Formula	Space group	Functional	Energy of mixing from BaMoO4 and CaMoO4 in the I41/a structure [meV/atom]
BaCaMo2O8	I-4	HSE	31.32